Sc incorporated on the Si sublattice in alpha-quartz SiO₂ (charge state +1, total spin 1, approximate point group C1) was studied in HSE06 (remark: a lower, rearranged state exists), where its total spin population on the O atoms equals 2.02 electrons, its total spin population on the Sc atoms equals -0.01 electrons and its total spin population on the Si atoms equals -0.01 electrons.